PdCu4In3 (P3m1) | PET-OMat-S (machine-learned potential) | softest optical mode frequency at q = 0 (negative if unstable) 28.44 cm^-1
triclinic Sn₃Sr₈GeP₈ (P1) | PET-OMat-S (machine-learned potential) | softest optical mode frequency at q = 0 (negative if unstable) 42.83 cm^-1
orthorhombic SrB₂S₄ (Cccm) | PET-MAD-S 1.6 (machine-learned potential) | softest optical mode frequency at q = 0 (negative if unstable) 81.18 cm^-1
Rb4ZrTiP4 (I222) | GGA-PBEsol | softest optical mode frequency at q = 0 (negative if unstable) 49.81 cm^-1
tetragonal ZrSiS (P4/nmm), -2% biaxial strain in the (110) plane | r²SCAN | softest optical mode frequency at q = 0 (negative if unstable) 135.2 cm^-1
monoclinic MnAg₂SiSSe₃ (Cm) | GGA-PBEsol | softest optical mode frequency at q = 0 (negative if unstable) 34.54 cm^-1
LiNbRhTl (F-43m) | MACE-MPA-0 (machine-learned potential) | softest optical mode frequency at q = 0 (negative if unstable) 159.2 cm^-1
rhombohedral Cr₂V₃ (R3̄m) | SevenNet-l3i5 (machine-learned potential) | softest optical mode frequency at q = 0 (negative if unstable) 140.3 cm^-1
tetragonal NiCo₃Nb₂Si₄ (P4̄m2) | GGA-PBEsol | softest optical mode frequency at q = 0 (negative if unstable) 106.7 cm^-1
MnCu3 (Pm-3m) | SevenNet-l3i5 (machine-learned potential) (remark: not the ground state) | softest optical mode frequency at q = 0 (negative if unstable) 165.4 cm^-1
monoclinic C₅H₄N₂O₂ (P2₁/m), at 2 GPa | HSE06+D3(BJ) | softest optical mode frequency at q = 0 (negative if unstable) 51.01 cm^-1
cubic Ba₃GeO₅ (P4̄3m) | MACE-MPA-0 (machine-learned potential) | softest optical mode frequency at q = 0 (negative if unstable) 58.52 cm^-1
tetragonal Al₃NiRhPt (P4mm) | GGA-PBEsol | softest optical mode frequency at q = 0 (negative if unstable) 81.23 cm^-1
tetragonal TiRu₄Mo₃ (I4/mmm) | GGA-PBEsol | softest optical mode frequency at q = 0 (negative if unstable) 95.25 cm^-1